compound  symmetry  system  functional  result
HfFe5  F-43m  -  r²SCAN+rVV10  density of electronic states g(E) within roughly 0.4 eV on either side of the Fermi level 0.395 states/eV per atom; spin polarization near the Fermi level -18.68 %; maximum local spin moment 3.040 μB
In6Se5S  P3m1, no. 156  Cl substitutional on S, 1-in-4 replacement  RS-DDH  calculated occupied-unoccupied gap 0.000 eV